intermediate in the aqueous cleavage of the Ge-Ge bond of GeH(OH)2-GeH3 (a cluster model of germanium) by acid hydrolysis with H3O⁺, 3 further explicit waters, etchant at 1 mol/L, direct path with no adduct; at this point: with the bond broken and a new group on the center / B3LYP-D4/C-PCM / interatomic distance r(Ge-Ge) for the bond to the departing group 4.283 Å
second transition state in the aqueous cleavage of the Ge-Ge bond of Ge(OH)3-GeH3 (a cluster model of germanium) by OH⁻ with N(CH3)4⁺, 3 further explicit waters, etchant at 1 mol/L, its parts already together, associative path; at this point: Ge-Ge breaks / B3LYP-D4/C-PCM / interatomic distance r(Ge-Ge) for the bond to the departing group 3.382 Å / imaginary frequency magnitude 68 cm^-1
second transition state in the aqueous cleavage of the Ge-Ge bond of GeH(GeH3)2-GeH3 (a cluster model of germanium) by water (helped by H3PO4), 3 further explicit waters, etchant at 1 mol/L, direct path with no adduct; at this point: H transfer / B3LYP-D4/C-PCM / interatomic distance r(Ge-Ge) for the bond to the departing group 4.233 Å / imaginary frequency magnitude 804 cm^-1
second transition state in the aqueous cleavage of the Ge-Ge bond of Ge(GeH3)3-GeH3 (a cluster model of germanium) by water (helped by NH3), 3 further explicit waters, etchant at 1 mol/L, direct path with no adduct; at this point: H transfer / B3LYP-D4/C-PCM / interatomic distance r(Ge-Ge) for the bond to the departing group 4.080 Å / imaginary frequency magnitude 1357 cm^-1